DFT results

r2SCAN with independent particles and HSE06's gap run on K3LiCuSiAs3 (space group No. 11) finished: electronic permittivity by independent particles = 7.54, limiting solar efficiency of a film 500 nm thick = 19.8 %, absorption coefficient at 589 nm = 19.07 per μm
r2SCAN with independent particles and HSE06's gap run on K6LiCu3Si2As6 (space group No. 155) finished: electronic permittivity by independent particles = 8.85, limiting solar efficiency of a film 500 nm thick = 16.2 %, absorption coefficient at 589 nm = 21.43 per μm
r2SCAN+U with independent particles and r2SCAN+U's gap run on BaCuO2 (space group Cmcm) finished: electronic permittivity by independent particles = 4.79, absorption coefficient at 589 nm = 12.85 per μm, limiting solar efficiency of a film 50 nm thick = 8.7 %
r2SCAN with independent particles and HSE06's gap run on Si3O2F6 (space group No. 15) finished: electronic permittivity by independent particles = 2.18, limiting solar efficiency of a film 500 nm thick = 10.6 %, absorption coefficient at 589 nm = 0.00 per μm
r2SCAN+U with independent particles and r2SCAN+U's gap run on Ti4O5 (space group No. 87) finished: electronic permittivity by independent particles = 12.19, absorption coefficient at 589 nm = 36.85 per μm, limiting solar efficiency of a film 30 nm thick = 9.7 %
r2SCAN+U with independent particles and r2SCAN+U's gap run on MgBeTi2V2O8 (space group Cmc21) finished: electronic permittivity by independent particles = 6.94, absorption coefficient at 589 nm = 18.95 per μm, limiting solar efficiency of a film 30 nm thick = 14.3 %
r2SCAN with independent particles and HSE06's gap run on YSiBr5 (space group P21/m) finished: electronic permittivity by independent particles = 3.38, limiting solar efficiency of a film 500 nm thick = 9.8 %, absorption coefficient at 589 nm = 0.00 per μm
r2SCAN+U with independent particles and r2SCAN+U's gap run on 2H-CuFeO2 (space group P63/mmc) finished: electronic permittivity by independent particles = 7.99, absorption coefficient at 589 nm = 11.65 per μm, limiting solar efficiency of a film 30 nm thick = 14.3 %